With r2SCAN+rVV10, we obtain for As1 Be1 H1 Rb2 (P2$_{1}$/m, No. 11) an energy above hull of 61 meV/atom, a cohesive energy of 2.62 eV/atom and a density of 3.35 g/cm³.
With r2SCAN meta-GGA, we obtain for Ni1 Sc8 Zn2 (C2/m, No. 12) a net magnetic moment of 0.00 μB/atom.